First-principles data

Formula  Symmetry  Case  Functional  Remark  Result
zinc-blende boron monoarsenide  -  point defect Zn_{i}  HSE06 hybrid DFT  -  distance between Zn and its nearest neighbor B in the 0 charge state 2.12 angstrom
tetraboron carbide  Cm  point defect Zn_{i}  r2SCAN meta-GGA  -  distance between Zn and its nearest neighbor B in the 0 charge state 1.93 angstrom; distance between Zn and its nearest neighbor B in the -2 charge state 1.95 angstrom
zinc-blende BP  F-43m  interstitial Zn  DD-RSH-CAM  this charge state isn't settled  distance between Zn and its nearest neighbor B in the +2 charge state 2.07 angstrom; distance between Zn and its nearest neighbor B in the +1 charge state 2.06 angstrom; distance between Zn and its nearest neighbor B in the 0 charge state 2.06 angstrom